[transition-state theory on RPBE with PBEsol's prefactor] individual Ir adatom on Pt(111) at +3% (tensile) in-plane biaxial strain (remark: not checked against measurements; functionals disagree on its spin): per-path rate constant for hopping in the lowest-barrier direction at 25 °C = 210 s⁻¹, per-path rate constant for hopping in the lowest-barrier direction at 100 °C = 24000 s⁻¹, per-path rate constant for hopping in the lowest-barrier direction at 250 °C = 5.3e+06 s⁻¹, per-path rate constant for hopping in the lowest-barrier direction at 400 °C = 1.1e+08 s⁻¹
[r²SCAN ΔSCF on r²SCAN+rVV10 geometries] aminated monoclinic HfO2(001), with 3.8 bridging NH2 and 3.8 bridging OH per nm², surface Hf atom (bonded to 5 O and N, and to O of the adsorbate; 1.1 Å below the adsorbate-free surface's top heavy atom) beside intact adsorbed O3, coverage 0.95 per nm² (remark: its lab check passed, but had no case like this; the surface is metastable, as it has a lower form; at best metastable, as a reacted form is lower; a bond of the surface opens; less sure for a transition metal in a compound): EB(Hf 4f7/2) − EB(substrate Hf 4f7/2) = -0.24 eV, initial-state term of ΔEB(Hf 4f7/2) relative to the substrate line = -0.39 eV, Hf 4f7/2 final-state shift vs. the substrate line = 0.15 eV
[CCSD(T) with measured sublimation enthalpies] overall deposition reaction WOCl4(g) + 2 H2O(g) → W(s) + 3/2 O2(g) + 4 HCl(g): reaction enthalpy ΔH at T = 298 K = 8.13 eV
[rev-vdW-DF2//r²SCAN+rVV10] (111) surface of BaF2, reaction Ba* + F* + SiH4(g) → BaH* + SiH3F(g) at a top Ba atom (originally bonded to 7 F), lateral cell area of 1.48 nm² (remark: not checked against measurements): ligand uptake energy (negative = exothermic) = 1.35 eV
[r²SCAN+rVV10//rev-vdW-DF2] the reaction Ni(CH2CHCH2)(Cp)* → Ni(Cp)* + CH2CHCH2* on Al-terminated NiAl(100) (remark: the same calculation in rev-vdW-DF2 missed its lab check; the saddle has no imaginary mode on a rigid slab; the barrier may be too low, as DFT didn't follow the whole path): activation energy from the adsorbed reactant = 0.15 eV, transition-state energy referenced to the vapor-phase reactant = -3.74 eV
[r²SCAN+rVV10] dimer-reconstructed Si(100)-(2×1) surface with each dimer atom capped by one Cl, etch step (*Si)2(*SiCl)SiCl + Cl(g) → (*Si)2SiCl2 + *SiCl• (Cl• breaking the Si-Si dimer bond; biaxially strained by -2%), lateral cell area of 1.14 nm² (remark: without the halogen atom's spin-orbit coupling): zero-point energy correction to the pre-reaction adsorption energy = 0.01 eV, zero-point energy correction to the reaction energy, from separated reactants to product = 0.03 eV
[optB88-vdW//rev-vdW-DF2] Al(N(CH3)2)2(CH3) adsorbed on Al-terminated D023-ZrAl3(110) (remark: the same calculation in rev-vdW-DF2 missed its lab check): E_ads (negative if bound) = -2.84 eV, ΔEf [Al(s), CH4(g), NH3(g), H2(g) reference] = 0.78 eV
[r²SCAN molecular dynamics] structurally rearranged amorphous Si3N4 surface bearing NH2 and NH groups, one impact of a neutral 25 eV Cl atom, normal impact, in-plane distance from the aim point 1.12 Å for N (depth 4.2 Å) and 0.41 Å for Si (depth 5.2 Å), sample at 0 K, depths referenced to the topmost host atom, negative outward (remark: one trajectory, not a mean; a learned potential made the glass): ΔE_pot at 0.8 fs = -0.55 eV, ΔE_pot at 6.1 fs = -0.66 eV, ΔE_pot at 11.4 fs = -0.66 eV, ΔE_pot at 16.8 fs = -0.50 eV, ΔE_pot at 22.1 fs = -0.43 eV, ΔE_pot at 27.5 fs = -0.14 eV
[HSE06 on r²SCAN geometries] amorphous In-Ga-Zn oxide (In:Ga:Zn = 3:2:1), In atom (bonded to 4 O; 3.84 Å from the defect) at interstitial H (charge -1; as H on metal; nearest metals In at 1.8 Å, In at 2.2 Å, Ga at 3.0 Å, Zn at 3.6 Å and In at 3.7 Å) (remark: such values missed their lab check, which had only other elements; a learned potential made the glass; usually not the lowest form at this charge; includes a lasting rearrangement of the glass): ¹¹⁵In NMR quadrupolar coupling parameter C_Q = -186 MHz
[optB88-vdW//rev-vdW-DF2] the reaction Mo(N(CH3)2)4(NH3)* → Mo(N(CH3)2)4* + NH3* on Mo/N-terminated β-Mo2N(001) (remark: the same calculation in rev-vdW-DF2 missed its lab check; the barrier may be far too high, as the path may not begin at the reactant's lowest pose; no saddle, as the path falls straight to the products; further bonds break past the saddle): energy barrier of the proposed pathway from the adsorbed reactant = 0.28 eV
[r²SCAN molecular dynamics] pristine ruthenium (10-10) surface, recoil ejection of Ru from the surface, outermost Ru, 8-fold Ru-Ru bonded to the surface, knocked at 25° to the outward normal with a random open azimuth, 11.24 eV recoil, single trajectory, 0.92 nm² slab cell, 0 K: elevation of Ru relative to its starting height at an elapsed time of 12.9 fs = 0.53 Å, elevation of Ru relative to its starting height at an elapsed time of 25.44 fs = 1.01 Å, elevation of Ru relative to its starting height at an elapsed time of 41.23 fs = 1.56 Å, elevation of Ru relative to its starting height at an elapsed time of 56.03 fs = 2.01 Å, elevation of Ru relative to its starting height at an elapsed time of 75 fs = 2.51 Å, elevation of Ru relative to its starting height at an elapsed time of 98.89 fs = 3.02 Å
[PBE0-D3(BJ)//ωB97X-D3(BJ)] entrance-channel complex of the gas-phase RhCl3 + SiH(CH3)3 → RhHCl2 + SiCl(CH3)3 exchange reaction, in the singlet electronic state (remark: not checked against measurements; a ground state's spin is unsure): ΔH_298 with respect to the isolated reactants = -141.0 kJ/mol
[ωB97X-D3(BJ)] the gas-phase protolysis ZrH2F2 + H2 → ZrH3F + HF: reaction entropy change ΔS at 298 K and a pressure of 1 bar = 16.7 J/(mol K), change in zero-point energy on reaction = 6.9 kJ/mol
[ωB97X-D3(BJ)] gaseous Nb(iPr)Cl4⁻, doublet, anion of: tetrachloro(isopropyl)niobium: ZPE = 2.658 eV
[HSE06] aluminum nitride, complex formed by beryllium substituting for aluminum and scandium substituting for aluminum, charge 0, spin 1/2, about C1 symmetry, nucleus: N with 4 Al at 1.89 to 1.90 Å, 2.88 Å from the atom with the most spin: isotropic hyperfine parameter A_iso of ¹⁴N = 3.80 MHz, nitrogen-14 anisotropic hyperfine parameter (A∥ − a)/2 = 2.53 MHz, ¹⁴N nuclear quadrupole coupling constant = 0.20 MHz, η = 0.54, Voronoi spin population of the atom = 0.043 electrons, PAW-sphere s spin population of the atom = 0.002 electrons
[ωB97M-V//ωB97X-D3(BJ)] homogeneous gas-phase protolytic reaction between WH3Br2 and H2 producing WH4Br and HBr (remark: this method missed its lab check on transition metals' reaction enthalpies; strong spin-orbit coupling is left out): ΔrH(298 K) = 142.0 kJ/mol, ΔrG(100 °C, 1 bar) = 130.6 kJ/mol, ΔrG(200 °C, 1 bar) = 127.4 kJ/mol, ΔrG(300 °C, 1 bar) = 124.4 kJ/mol, ΔrG(400 °C, 1 bar) = 121.4 kJ/mol
[optB88-vdW//rev-vdW-DF2] reaction SiH4* → SiH3* + H* on Si-terminated PtSi(011) (axes b < a < c) precovered with 15.8 Si per nm², simulation cell of 1.58 nm² in the surface plane (remark: the same calculation in rev-vdW-DF2 missed its lab check on clean surfaces' barriers; the search may have missed a lower arrangement of the layer): activation energy from the adsorbed reactant = 0.57 eV, transition-state energy referenced to the vapor-phase reactant = 0.26 eV, TS energy shift, covered minus clean surface, gas-referenced = 0.05 eV
[rev-vdW-DF2] SiH4 adsorbed on Si-terminated NbSi2(10-12) precovered with 7.8 CH3 per nm², 1.53 nm² cell (remark: the surface itself rearranges; the layer rearranges into a higher form than its reference, and a lower one may exist; may include a further rebuilding of the surface): closest Si(ads)–Nb(surf) contact = 2.59 Å, nearest-neighbour distance from adsorbate Si to surface Si = 2.72 Å, closest H(ads)–Nb(surf) contact = 1.87 Å, length of the longest Si-H bond within the adsorbed species = 1.79 Å
[r²SCAN] zirconium carbide [Fm-3m, #225], indium substituting for carbon, chemical-potential range limited by precipitation of the pure elements or by vacancies forming spontaneously, without other compounds as competing phases (remark: not checked against measurements): dissolution energy of In from bulk In (Zr-rich) = 4.60 eV, dissolution energy of In from bulk In (C-rich) = 5.75 eV
[DD-RSH-CAM] magnesium aluminate spinel [Fd-3m, #227], silver substituting for magnesium (remark: less sure for a partly filled d or f shell; the host's gap may be too wide; this method missed its lab check): (2+/+) thermodynamic transition level above the valence band edge = 1.71 eV, (2+/+) thermodynamic transition level below the conduction band edge = 7.53 eV, (+/0) thermodynamic transition level above the valence band edge = 2.29 eV, (+/0) thermodynamic transition level below the conduction band edge = 6.94 eV, (0/-) thermodynamic transition level above the valence band edge = 3.81 eV, (0/-) thermodynamic transition level below the conduction band edge = 5.42 eV
[ωB97M-V//ωB97X-D3(BJ)] gas-phase dissociative ionization e⁻ + Ru(vtms)(CO)3 → Ru(CO)3⁺ + SiMe3(vinyl) + 2 e⁻, vtms: vinyltrimethylsilane (remark: not checked against measurements; far from the other functionals): reaction threshold energy from thermochemistry at 0 K = 8.89 eV
[r²SCAN+rVV10] ordinary-density a-SiO2 constructed with a bond-switching algorithm, one HCl molecule, static, min.-energy site, 1 cell, d(center–nearest atom) = 3.1 Å in pristine glass, min. contact d(H···O) = 1.89 Å (remark: the glass is a bond-switching model): net AIM charge on the molecule = 0.00 e, bond length of the molecule = 1.295 Å, max. atomic displ. (host atoms) = 0.08 Å, glass strain energy = 0.05 eV
[HSE06] wurtzite ZnO [P63mc], Ag on Zn's site next to a vacancy of O, charge +2, spin 1/2, about Cs symmetry, nucleus: O with 4 Zn at 1.90 to 2.08 Å, 3.02 Å from the atom with the most spin: smallest-magnitude principal value of the ¹⁷O hyperfine tensor = -7.84 MHz, intermediate-magnitude principal value of the ¹⁷O hyperfine tensor = -7.95 MHz, principal component of A(¹⁷O) with the largest absolute value = -15.2 MHz, core-polarization contribution to the ¹⁷O isotropic hyperfine coupling constant = 1.71 MHz
[RPBE//rev-vdW-DF2] the reaction HfI4* → HfI3* + I* on Si-terminated HfSi(210) (axes b < c < a): activation energy from the adsorbed reactant = 0.22 eV, transition-state energy referenced to the vapor-phase reactant = -1.24 eV
[HSE06-D3(BJ)//r²SCAN+rVV10] hydroxylated β-phase Ga2O3(010) surface, with terminal and bridging OH densities of 5.8 and 5.8 nm⁻², reaction O-H* + SiH3(NiPr2) → O-SiH3* + HNiPr2 (first ligand exchange), periodic cell with a 1.37 nm² cross section (remark: not checked against measurements): binding energy of the reactant to the surface (negative if bound) = -0.81 eV, energy of reaction ΔEr at the most favourable site studied (reactants and products both separated) = -0.81 eV
[PBE0-D3(BJ) on r²SCAN+rVV10 geometries] glassy As2Se3, reaction As-As + H2 → As-H + H-As of one molecule with one As-As bond, at one 2.51 Å bond picked for a low transition state and as typical, with the attacked As bonded to 1 Se and 2 As, and the leaving As to 2 Se and 1 As at angles of 89° and 107° to the bond (remark: not checked against measurements; a learned potential made the glass): encounter complex energy relative to the infinitely separated molecule and glass = 0.02 eV
[G0W0@ωB97X-D3(BJ)//ωB97X-D3(BJ)] gaseous Br2, name: bromine: ionization energy of occupied level 1, counted from the highest, degenerate levels grouped = 10.6 eV, ionization energy of occupied level 2, counted from the highest, degenerate levels grouped = 12.9 eV, ionization energy of occupied level 3, counted from the highest, degenerate levels grouped = 14.4 eV
[ωB97M-V//ωB97X-D3(BJ)] vapor-phase ligand metathesis of GaF3 with SiH2I2 giving GaF2I and SiH2FI: Eckart tunneling correction factor for the highest transition state at 100 °C = 1, Eckart tunneling correction factor for the highest transition state at 200 °C = 1, Eckart tunneling correction factor for the highest transition state at 300 °C = 1, Eckart tunneling correction factor for the highest transition state at 400 °C = 1
[r²SCAN+rVV10 with HSE06 band edges] ordered Ga0.5Al0.5Sb [P-4m2, #115], titanium substituting for aluminum, alloy with an ordered atomic arrangement (remark: spin-orbit coupling matters here, and is left out; less sure for a partly filled d or f shell; this method missed its lab check): (+/0) thermodynamic transition level above the valence band edge = 0.31 eV, (+/0) thermodynamic transition level below the conduction band edge = 0.78 eV, (0/-) thermodynamic transition level above the valence band edge = 0.85 eV, (0/-) thermodynamic transition level below the conduction band edge = 0.24 eV
[RPBE on r²SCAN geometries] MoSi2 [I4/mmm], Rh migration by the vacancy mechanism, starting from Rh on Si's site and a vacancy of Si, whose lowest pair has Rh moved to Mo's site (remark: not checked against measurements; may not be converged with the cell's size; the host rearranges differently round the pair and the lone vacancy): solute–vacancy binding energy (positive = attractive) = 0.81 eV
[r²SCAN on r²SCAN+rVV10 geometries] unsupported (-111) nanosheet comprising 6 cationic layers of m-Hf0.5Zr0.5O2 (P21/c), Hf and Zr in alternate planes, 2×1 cell, bare, doped with 2 Y for Hf and 1 O vacancy per 88 Å² cell, dopants in the second cation layer (remark: not checked against measurements; includes a move of the O vacancy to the surface): E_sol vs. Y2O3 (bixbyite, consumed) and HfO2 (monoclinic, released) = 0.483 eV per Y, change in E_vac(dopant side) − E_vac(far side) due to doping = -0.32 eV
[harmonic transition-state theory on RPBE//rev-vdW-DF2] the reaction Co(CH2CHCH2)(CO)3* → Co(CO)3* + CH2CHCH2* on Si-terminated CoSi2(111) precovered with 6.1 I per nm², 1.49 nm² cell (remark: the barrier may be far too high, as the path may not begin at the reactant's lowest pose; the layer rearranges into a higher form than its reference, and a lower one may exist; the search may have missed a lower arrangement of the layer; a lower path may have been missed; may be too fast, as any rise to the separated fragments isn't counted): log10 γ (reaction probability per gas-phase collision with the surface, no blocking by the layer, 300 °C) = -36.9